Simulation summary

At the rev-vdW-DF2 level, NO* on Ir(111) at an EtCp precoverage of 1.9 nm⁻² (periodic surface cell of 1.61 square nanometres) (remark: the layer rearranges into a lower form than its reference) shows a shortest bond from adsorbate N to surface Ir of 2.06 Å and a N-O bond length within the adsorbate of 1.24 Å.